Crystal & Symmetry & Case & Method & Remark & Result \\
\hline
amorphous ZrO$_{2}$/amorphous Al$_{2}$O$_{3}$ heterostructure & - & O atom (bonded to 2 Al at 1.79 to 1.86 Å and 1 Zr at 2.06 Å; 2.9 Å from the defect's centre; 1.0 Å into the amorphous Al2O3 from the interface) at interstitial H (charge +1; at the interface) in a stack & PBEsol ΔSCF on HSE06 geometries & atoms' shifts narrowly missed their lab check; one small model of the interface & XPS binding-energy shift of O 1s from the same atom's defect-free value 0.19 eV; O 1s core-level shift in the initial-state approximation, with respect to the same atom in the absence of the defect 0.24 eV; core-hole screening contribution to the O 1s shift with respect to the same atom in the absence of the defect -0.05 eV \\
otherwise passivated Si(001)-(2×1):H surface & - & reaction F* + H* → HF(g) (recombinative desorption) at the two atoms of one dimer (Si-F and Ge-H), A$_{cell}$ = 2.36 nm² & transition-state theory on HSE06-D3(BJ)//r²SCAN+rVV10 & r2SCAN+rVV10 missed its lab check on barriers; the products lie above the transition state & log₁₀[k(400 °C)/s⁻¹] for the barrier-crossing step -5.4; log₁₀[k(600 °C)/s⁻¹] for the barrier-crossing step -1.1; log₁₀[k(800 °C)/s⁻¹] for the barrier-crossing step 1.6; log₁₀[k(1000 °C)/s⁻¹] for the barrier-crossing step 3.4 \\
baddeleyite-type HfO$_{2}$ & - & F replacing O adjacent to H at an interstitial site, q = -1, S = 1/2, 3-fold coordinated O site with a mean Hf–O distance of 2.08 Å, approximate C1 symmetry & r²SCAN on HSE06 geometries & this charge is never the stable one & spin population summed over all F atoms 0.01 electrons; spin population summed over all H atoms 0.00 electrons; spin population summed over all Hf atoms 0.64 electrons; spin population summed over all O atoms 0.36 electrons \\
clean tungsten (110) surface & - & reaction MoCl5 → MoCl4* + Cl* at a full inhibitor layer of pyrrole (bound by pyrrole → C4H4N* + ½ H2; 4.7 per nm²), supercell area 1.48 nm², p$_{gas}$ = 10 Pa & transition-state theory on optB88-vdW//r²SCAN+rVV10 & not checked against measurements; each molecule is taken to wait as the bound ion; from a constrained structure, not a true saddle; the adsorbed precursor is ionized, so this holds only at about one per cell; the product can fall back, so it assumes a further step that takes 1 s; the top may be a constrained point on the way into the layer; with estimated vibrations & log10(r$_{net}$ / s⁻¹) per site at 250 °C, competing reactions neglected -11.5; log10(r$_{net}$ / s⁻¹) per site at 400 °C, competing reactions neglected -9.1; log10(r$_{net}$ / s⁻¹) per site at 550 °C, competing reactions neglected -9.0 \\
GaN & - & Ga antisite on the N site, net magnetization 3 μB (q = +1), 2 μB (q = 0) & HISS & such values missed their lab check & vertical transition energy for radiative electron capture, initial charge state +1 0.91 eV; vertical photoionisation energy for electron release from charge state 0 2.15 eV; vertical emission energy for radiative hole capture at charge state 0 1.90 eV; Franck-Condon photoionization energy for hole release from charge +1 3.15 eV \\
homogeneous gas reaction in which RhCl(PF3) oxidatively adds SiH4 to afford RhH(SiH3)Cl(PF3) & - & - & transition-state theory with Eckart tunneling on PW6B95-D3(BJ)//ωB97X-D3(BJ) & the same calculation in ωB97M-V missed its lab check on rates; needs a change of spin, so may be far slower; may be far slower at low pressure; a path in another spin may be far faster & triplet-channel log₁₀[k$_{∞}$(100 °C)/(cm³ molecule⁻¹ s⁻¹)] -19.7; triplet-channel log₁₀[k$_{∞}$(200 °C)/(cm³ molecule⁻¹ s⁻¹)] -18.1; triplet-channel log₁₀[k$_{∞}$(300 °C)/(cm³ molecule⁻¹ s⁻¹)] -17.1; triplet-channel log₁₀[k$_{∞}$(400 °C)/(cm³ molecule⁻¹ s⁻¹)] -16.3 \\
CO$_{2}$_ads on molybdenum (110) & - & - & rev-vdW-DF2 & this method missed its lab check on binding energies & Gibbs adsorption energy within the harmonic approximation at 200 °C and 10 Pa -0.37 eV; Gibbs adsorption energy within the harmonic approximation at 300 °C and 10 Pa -0.12 eV; Gibbs adsorption energy within the harmonic approximation at 400 °C and 10 Pa 0.13 eV \\
gas-phase dissociative ionization e⁻ + GaMe2(Me-amd) → GaMe2⁺ + Me-amd + 2 e⁻ & - & Me-amd: N,N'-dimethylacetamidinato & ωB97M-V//ωB97X-D3(BJ) & not checked against measurements & thermochemical threshold at 0 K 10.03 eV \\
MnP-type PdSi & - & - & r²SCAN + Boltzmann transport & this method missed its lab check & phonon-limited electrical resistivity along a at 673 K 29.4 μΩ·cm; ρ$_{b}$(673 K), phonon-limited 40.6 μΩ·cm; electron-phonon resistivity at 673 K along [001] 38.8 μΩ·cm; direction-averaged phonon-limited resistivity at 673 K 35.6 μΩ·cm \\
Ge-O bond cleavage in Ge(OH)$_{3}$-OH by HCl in aqueous solution & - & 3 additional explicit water molecules, 1 M preassociated etchant, associative pathway & ωB97M-V/C-PCM//B3LYP-D4 & this method missed its lab check & ΔG‡ at 25 °C (maximum rise in G from the reactants or any prior minimum) 20.2 kJ/mol; common logarithm of the transition-state theory (TST) rate per bond per second with 1 molar pre-associated etchant at 25 °C 9.3 \\
MeOH adsorbed on a free monolayer of h-BN & - & coverage 0.74 per nm², intact & RPBE-D3//r²SCAN+rVV10 & not checked against measurements & E$_{ad}$ (negative values indicate attraction to the surface) -0.23 eV \\
beta-Si$_{3}$N$_{4}$ & - & O replacing N, 3-fold Si-coordinated N site, mean distance 1.73 Å, total magnetic moment 0 μB for q = +1 and 1 μB for q = 0 & HSE & one charge is never the lowest (negative U); one vibration describes it poorly; such barriers missed their lab check, and real ones can be far lower & classical barrier for hole capture at charge state 0 (configuration-coordinate diagram) 0.72 eV \\
wurtzite GaN with 16.7% Sc on the cation sublattice, the Sc atoms occupying only every other basal plane & - & unstrained Ga$_{40}$Sc$_{8}$N$_{48}$ supercell & HSE & this method missed its lab check & theoretical energy gap (counting any defect levels) 3.5 eV \\
w-AlN with 6.25% Zr and 2.08% compensating vacancies on the cation sublattice & - & (0001) film, equibiaxial strain -3%, one SQS realization, cell contents Al$_{44}$Zr$_{3}$N$_{48}$ & r²SCAN & the same calculation in r2SCAN+rVV10 missed its lab check & k_t² 8.6 % \\
dangling bond of N3≡Ga• type near the SiO$_{2}$ interface with both polar faces of Al$_{0.25}$Ga$_{0.75}$N & - & in Al$_{0.25}$Ga$_{0.75}$N, 0.5 Å from the metal-polar Al$_{0.25}$Ga$_{0.75}$N(0001)/SiO$_{2}$ interface (no. 1) & r²SCAN & one site in one model; one charge is only metastable; the same calculation in HSE06 failed its lab check on Si and SiC & thermodynamic charge-state transition energy (0/-1) from the valence band top of Al$_{0.25}$Ga$_{0.75}$N 3.05 eV \\
clean Si(001)-(2×1) surface & - & gain peak (mostly the Ge-H stretch of GeH bonded to Ge and two Si) in the infrared difference spectrum (after less before, reacting groups only, field normal to the surface, 20 cm-1 line width) of the step SiH2Cl2(g) → SiHCl2* + H* (at the two atoms of one dimer (bare Ge and bare Ge)), 2.4 nm² per periodic cell & r²SCAN+rVV10 & not checked against measurements; this method's intensities are noisy on Si and Ge, and weak ones by twofold or more; the product may have lower forms & increase in infrared intensity per cell (equivalent single line of the same height) 16 km/mol \\
bare Ru(0001) & - & bis(ethylcyclopentadienyl)ruthenium adsorbed on a full inhibitor layer of methanesulfonic acid (bound by MeSO3H → CH3SO3* + ½ H2; 5.7 per nm²), less one molecule per cell,, 1.57 nm² cell & transition-state theory on optB88-vdW//r²SCAN+rVV10 & not checked against measurements; with estimated vibrations & Arrhenius E$_{des}$ for intact molecular desorption at 250 °C 0.90 eV; log10(k$_{des}$/s⁻¹) for molecular desorption at 150 °C 7.5; log10(k$_{des}$/s⁻¹) for molecular desorption at 250 °C 9.6; log10(k$_{des}$/s⁻¹) for molecular desorption at 350 °C 11.0 \\
single Cu atom on freestanding pristine monolayer 1H-MoTe$_{2}$ & - & - & rev-vdW-DF2 on r²SCAN+rVV10 geometries & not checked against measurements; a trap on the path costs more to leave & E$_{b}$ for penetration through the sheet, from the landing site 0.66 eV \\
amorphous InGaZnO4 & - & 13 O atoms (those within 4 Å of the defect) at an O vacancy holding one H (charge +1; as H on metal; the missing O was bonded to 1 In, 2 Ga and 1 Zn; nearest metals Ga at 1.9 Å, Zn at 2.1 Å, In at 2.3 Å, Ga at 2.5 Å and Ga at 2.9 Å) & r²SCAN & not checked against measurements; a learned potential made the glass; without the cell's charged background, about 0.2 eV higher per unit of positive charge & average initial-state O 1s core-level binding energy shift relative to the same atoms in the defect-free structure 0.15 eV \\
InGaZnO$_{4}$ (space group R3m) doped with 3.1×10²¹ cm⁻³ Nb on 25% of the Zn sites & - & Ga and Zn ordered into separate layers, periodic impurities in the neutral charge state, lattice vectors from r2SCAN before doping, SOC off & TASK on r²SCAN geometries & not checked against measurements & Fermi level position above the CBM (pristine host, same electron density, compensating jellium) 1.933 eV \\
3C-SiC crystal (F-43m) with 3.0×10²¹ phosphorus atoms per cubic centimeter incorporated on 6.25% of its silicon sites & - & neutral impurities periodically arranged on sites of -43m symmetry, cell dimensions from r2SCAN for the undoped crystal & r²SCAN & not checked against measurements & mean P nearest-neighbour bond length 1.826 Å; P off-centering distance 0.00 Å; average first-nearest-neighbor (1NN) distance at the host site prior to substitution 1.887 Å \\
alpha-quartz SiO$_{2}$ & P3$_{2}$21 & N replacing O adjacent to Cu at an interstitial site, charge +1, spin 1/2, about C1 symmetry, nucleus: O with 2 Si at 1.61 to 1.63 Å, 2.82 Å from the atom with the most spin & HSE & - & a$_{iso}$(¹⁷O) -1.97 MHz; ¹⁷O dipolar hyperfine coupling T (A∥ = a$_{iso}$ + 2T) -1.42 MHz; ¹⁷O C$_{Q}$ -5.44 MHz; asymmetry parameter η 0.14; site spin magnetisation (Voronoi-cell integration) 0.006 electrons; atomic p spin population ρ$_{p}$ (PAW sphere) 0.005 electrons \\
bare α-Al2O3(0001) & - & Cl atom (in Cl4Nb; bonded to Nb, and to Al of the surface; one of 2 alike) of reacted NbCl5 (split into Cl4Nb (on Al and O) and Cl (on Al)), coverage 0.73 per nm² & HSE06 ΔSCF on r²SCAN+rVV10 geometries & its lab check passed, but had no case like this; other products may be lower & Cl 2p3/2 BE (vs. E$_{vac}$ of the adsorbate-free surface, one-point calibration to experiment) 204.54 eV \\
pyrrole adsorbed on bare Ge(100), with buckled dimers (p(2×2)) & - & undissociated, 0.78 molecules/nm² & ωB97M-V//r²SCAN+rVV10 & the same calculation in r2SCAN+rVV10 missed its lab check & E$_{ad}$ (negative values indicate attraction to the surface) -1.11 eV \\